According to HISS, Sn2CdBeSbAs3 (Cm) (-1.2% (001) biaxial strain) has a computed smallest direct gap of 0.716 eV, an energy relative to the unstrained cell of 2.443 meV/atom and a mean in-plane stress, positive in tension of -1.267 GPa.
According to HSE06 hybrid DFT, RuOsCaO6 (P312) (fixed SrOsRuO6 cell) (remark: doubtful) has a computed smallest direct gap of 1.611 eV and a largest spin moment on one atom of 2.050 μB.
According to GW (G0W0 from PBEsol), BAl4Sb5 (I-4) has a computed smallest direct gap of 1.931 eV.
According to PBEsol+D3, Ga2AlP3 (I-4m2) (at 4.5 GPa) has a computed smallest direct gap of 1.631 eV.
At the HSE06 hybrid DFT level, ordered Cd0.75Zn0.25Te (P-43m) shows a computed smallest direct gap of 1.661 eV.
At the DSH level, CuPt-type In0.5Al0.5P (-1% (0001) biaxial strain) shows a computed smallest direct gap of 2.466 eV. In the lab, In0.5Al0.5P (alloy, F-43m) shows a smallest direct gap of 2.61 eV (film, 6e+17 carriers per cm³, p-type cladding layer in laser structure, photoreflectance).
According to HISS, Sn2SiS2Se4 (P3m1) has a computed smallest direct gap of 1.627 eV.
According to evGW@r2SCAN, HgBeZn2S2Se2 (P2) (+1.5% shear strain between [001] and [010]) has a computed smallest direct gap of 2.427 eV.